First-principles data

r2SCAN ΔSCF on r2SCAN+rVV10 geometries run on pristine cobalt (0001) substrate, Cl atom (in Cl3Mo; bonded to Mo, and to Co of the surface; one of 2 alike) of the adsorbed product of the step MoCl4* → MoCl3* + Cl* (earlier: MoCl5 dissociates at its bond to Cl), coverage 1.19 per nm² (remark: its lab check passed, but had no case like this; the product may have lower forms) finished: Cl 2p3/2 BE (vs. EF, one-point calibration to experiment) = 198.44 eV
RPBE ΔSCF on r2SCAN+rVV10 geometries run on bare RuAl(110), Cl atom (in Cl3OW; bonded to W) of reacted WOCl4 (split into Cl3OW (on Al and Ru) and Cl (on Al and Ru)), coverage 1.00 per nm² (remark: its lab check passed, but had no case like this; other products may be lower) finished: Cl 2p3/2 BE (vs. EF, one-point calibration to experiment) = 198.62 eV
r2SCAN ΔSCF on r2SCAN+rVV10 geometries run on α-cristobalite SiO2(101) with 4.9 single silanols per nm², Cl atom (in Cl3HfMgO; bonded to Hf) of the adsorbed product of the step Mg-O-H* + HfCl4 → Mg-O-HfCl3* + HCl (earlier: MgCp2 binds at O-H and loses Cp as CpH, then H2O replaces the grafted group's Cp with OH, releasing CpH), coverage 0.61 per nm² (remark: its lab check passed, but had no case like this; the product may have lower forms) finished: Cl 2p3/2 core-electron binding energy (CEBE) from the adsorbate-free substrate's vacuum level on a scale anchored to one measured line = 204.87 eV
PBEsol ΔSCF on r2SCAN+rVV10 geometries run on bare monoclinic HfO2(-111), Cl atom (bonded to Hf, and to 2 Hf of the surface) of intact adsorbed HfCl4, coverage 0.76 per nm² (remark: its lab check passed, but had no case like this; partly dissociated, with a bond stretched by over 18%) finished: Cl 2p3/2 core-electron binding energy (CEBE) from the adsorbate-free substrate's vacuum level on a scale anchored to one measured line = 203.84 eV